Calculated properties

r²SCAN run on Sc2InAlN4 (C2/m, no. 12) finished: formation energy = -1.36 eV/atom
r²SCAN run on GeSi2C2Sn (P3m1, no. 156) finished: formation energy = 0.45 eV/atom
RPA@PBEsol run on Mn3Ni (Pm-3m, no. 221) (remark: doubtful: it includes the strain energy of another functional's geometry) finished: formation energy = 0.03 eV/atom
SevenNet-0 (machine-learned potential) run on ScNi4In (F-43m) finished: formation energy = -0.42 eV/atom
DFT-LDA run on Ag5Sn (R32, no. 155) (remark: doubtful: it includes the strain energy of another functional's geometry) finished: formation energy = 0.00 eV/atom
HSE run on MoNb6Pd (I4/mmm) finished: formation energy = -0.11 eV/atom
r²SCAN run on ZnLuGaSe2STe (P1) finished: formation energy = -1.04 eV/atom
BEEF-vdW run on Zn4Hf4BiSb3 (I4mm, no. 107) (remark: doubtful: it includes the strain energy of another functional's geometry) finished: formation energy = -0.26 eV/atom